At the the bands' velocities (r2SCAN, with PBEsol's spin-orbit correction) level, NiAs-type ScTe (space group P63/mmc) (spin-orbit: if heavy) shows a plasma energy in r2SCAN, with any correction for spin-orbit coupling of 3.12 eV. At the HSE06 level, Sr<sub>2</sub>Sb<sub>2</sub>O<sub>7</sub> (strontium pyroantimonate) (space group Imma, No. 74) (remark: without LO-TO splitting) shows a top optical phonon of 793 cm⁻¹.